| Crystal | Symmetry | Case | Functional | Remark | Result |
|---|---|---|---|---|---|
| bare Mo(110) | - | ordered monolayer of the carboxylic acid C5H10O2 (R-COOH → RCOO* + ½ H2, R = butyl), 4.77 molecules per nm², 1 per cell | rev-vdW-DF2 | this kind of calculation missed its lab check; such changes were mostly too negative; a carboxylate has bent over, and binds through its carbon too | change in work function on coating -0.91 eV |
| β-Ga2O3 | C2/m | Ge on Ga's site next to a vacancy of Ga, charge 0, spin 1, on the Ga site with 4 O at a mean 1.84 Å and the Ga site with 4 O at a mean 1.84 Å, about C2h symmetry, nucleus: Ga with 6 O at 1.92 to 2.11 Å, 3.47 Å from the atom with the most spin, mean of 2 alike | PBEsol on HSE06 geometries | - | quadrupole coupling eQVzz/h of ⁶⁹Ga 12.6 MHz; net spin on the atom (in its Voronoi cell) -0.001 electrons |
| amorphous SiO2 with 4.1 OH/nm² | - | reaction O-H* + Hf(NO3)4 → O-Hf(NO3)3* + HNO3 at a full inhibitor layer of acetic acid (bound by AcOH + OH* → C2H3O2* + H2O; 3.4 per nm²), less one molecule per cell,, 10 Pa gas pressure, 1.45 nm² cell | transition-state theory on HSE06-D3(BJ)//r2SCAN+rVV10 | not checked against measurements; one patch of a glass that a learned potential made; the slab has a lower form; with estimated vibrations | log10 of the net rate per site in s⁻¹, ignoring competing reactions (150 °C) 2.8; log10 of the net rate per site in s⁻¹, ignoring competing reactions (250 °C) 1.8; log10 of the net rate per site in s⁻¹, ignoring competing reactions (350 °C) 1.0 |
| amorphous In-Zn-O with In:Zn = 5:1 | - | O atom (bonded to 3 In at 2.05 to 2.17 Å), pristine, quenched model 2 | HSE06 on r2SCAN geometries | such values missed their lab check; a learned potential made the glass | quadrupole coupling C_Q of ¹⁷O 5.52 MHz |
| ZrO2, polar orthorhombic phase (Pca21) | - | (101)-oriented film, ε = 0% (biaxial), monodomain, x1 along the long cell axis, x3 along P referenced to fluorite | r2SCAN+rVV10 | not checked against measurements | elastic constant C11 379 GPa; elastic constant C22 389 GPa; elastic constant C33 375 GPa; elastic constant C23 126 GPa; elastic constant C13 111 GPa; elastic constant C12 148 GPa |
| amorphous Si3N4 with 4.3 NH2 and 4.3 NH per 100 Å² of surface | - | reaction RuO4 → RuO4* (in which the surface's Si-N bond parts) at a full inhibitor layer of HCOOH (bound by HCOOH + NH2* → CHO2* + NH3; 4.3 per nm²), cell footprint 1.16 nm² | r2SCAN+rVV10 | not checked against measurements; from a constrained structure, not a true saddle; its edge-sharing tetrahedra may be unusually reactive; one patch of a glass that a learned potential made; other bonds change too; the slab has a lower form | transition-state energy (relative to the separated reactants) 2.95 eV; activation barrier (from the adsorbed state) 3.48 eV; shift of the transition-state energy by the inhibitor (inhibited less uninhibited surface, each at its best site) 2.55 eV |
| hydroxylated α-Al2O3 substrate, (0001) face, bridging OH site density 15.3 nm⁻² | - | reaction O-H* + AlMe2(OiPr) → O-AlMe(OiPr)* + CH4 (first ligand exchange), cell cross-section 1.37 nm² parallel to the surface | ωB97M-V//r2SCAN+rVV10 | not checked against measurements | adsorption energy before reaction (negative if bound) -2.24 eV; reaction energy (from the separated reactants to the separated products) -2.58 eV; reaction energy (from the separated reactants to the separated products, at the best site found) -3.02 eV; reaction energy (from the separated reactants to the adsorbed products, before desorption) -2.76 eV; desorption energy of the gaseous product 0.18 eV |
| decomposition of surface-bound CH3C(CH)CHC(CH2)CH2 to surface-bound CH3C(C)CHC(CH2)CH2 and hydrogen adatom on Ru(10-15) | - | - | r2SCAN+rVV10//rev-vdW-DF2 | the same calculation in rev-vdW-DF2 missed its lab check | activation barrier from the adsorbed reactant 0.16 eV |